Simulation summary

O at the Σ3 (112)[1-10] symmetric tilt grain boundary in bcc Ta, most stable interstitial site, one solute atom per 0.80 nm² by r²SCAN (remark: this method missed its lab check) → segregation energy from interstitial solution in bulk tantalum (negative when the solute is bound) -0.32 eV